Calculated properties

silicon (Si), tin–carbon defect pair (Sn_Si–Cᵢ), charge +1, spin 1/2, about Cs symmetry, nucleus: Si with 4 Si at 2.33 to 2.36 Å, 3.2 Å from the atom with the most spin, mean of 2 alike by PBEsol on HSE06 geometries (remark: sensitive to the k-mesh; rough, as it's sensitive to the k-mesh; the isotropic part lacks core polarization) -> isotropic hyperfine constant a(²⁹Si) -11.4 MHz, silicon-29 dipolar hyperfine coupling constant (A∥ − A_iso)/2 -3.21 MHz
low quartz (silicon dioxide), chromium replacing silicon (Cr_Si), charge 0, spin 1, about C2 symmetry, nucleus: Si with 4 O at 1.61 to 1.62 Å, 3.13 Å from the atom with the most spin, mean of 2 alike, the higher in isotropic coupling's size of 2 such by DD-PBE0 on HSE06 geometries (remark: the isotropic part lacks core polarization) -> isotropic hyperfine constant a(²⁹Si) -3.76 MHz, silicon-29 dipolar hyperfine coupling constant (A∥ − A_iso)/2 -0.77 MHz
beta-silicon nitride, silicon vacancy (V_Si), charge -1, spin 1/2, about C1 symmetry, nucleus: Si with 4 N at 1.69 to 1.75 Å, 1.69 Å from the atom with the most spin by HSE06 (remark: the isotropic part lacks core polarization) -> isotropic hyperfine constant a(²⁹Si) 27.7 MHz, silicon-29 dipolar hyperfine coupling constant (A∥ − A_iso)/2 -1.57 MHz
3C-silicon carbide, vacancy–vacancy defect pair (V_C–V_Si), 3C polytype, charge -1, spin 1/2, about Cs symmetry, nucleus: Si with 4 C at 1.88 to 1.89 Å, 4.63 Å from the atom with the most spin, mean of 2 alike by r2SCAN on HSE06 geometries (remark: the isotropic part lacks core polarization) -> isotropic hyperfine constant a(²⁹Si) -6.30 MHz, silicon-29 dipolar hyperfine coupling constant (A∥ − A_iso)/2 -1.18 MHz
sinoite (disilicon dinitride oxide), iron replacing silicon (Fe_Si), charge +1, spin 3/2, about C1 symmetry, nucleus: Si with 1 O at 1.61 Å and 3 N at 1.71 to 1.75 Å, 3.04 Å from the atom with the most spin by HSE06 (remark: the ground state is unsure; the isotropic part lacks core polarization) -> isotropic hyperfine constant a(²⁹Si) -7.95 MHz, silicon-29 dipolar hyperfine coupling constant (A∥ − A_iso)/2 -0.91 MHz
InGaZnO4 in P2/m, Si on Ga's site next to a vacancy of In, Ga and Zn ordered in rows, charge -1, spin 1/2, on the In site with 6 O at a mean 2.19 Å, about C1 symmetry, nucleus: Si with 4 O at 1.62 to 1.68 Å, part of the defect, 3.82 Å from the atom with the most spin by DD-PBE0 on HSE06 geometries (remark: the isotropic part lacks core polarization) -> isotropic hyperfine constant a(²⁹Si) 0.20 MHz, silicon-29 dipolar hyperfine coupling constant (A∥ − A_iso)/2 -0.27 MHz
zinc-blende SiGe in F-43m, interstitial Fe, an ordered alloy, charge +1, spin 3/2, about C3v symmetry, nucleus: Si with 4 Ge at 2.38 to 2.44 Å and 1 Fe at 2.50 Å, 2.5 Å from the atom with the most spin by PBEsol on HSE06 geometries (remark: the isotropic part lacks core polarization) -> isotropic hyperfine constant a(²⁹Si) 1.91 MHz, silicon-29 dipolar hyperfine coupling constant (A∥ − A_iso)/2 0.97 MHz
HfSiO4 in I41/amd, F on O's site, charge 0, spin 1/2, about Cs symmetry, nucleus: Si with 3 O at 1.61 to 1.62 Å and 1 Si at 2.66 Å, with the most spin by r2SCAN on HSE06 geometries (remark: this charge is never the stable one; the isotropic part lacks core polarization) -> isotropic hyperfine constant a(²⁹Si) -808 MHz, silicon-29 dipolar hyperfine coupling constant (A∥ − A_iso)/2 -48.6 MHz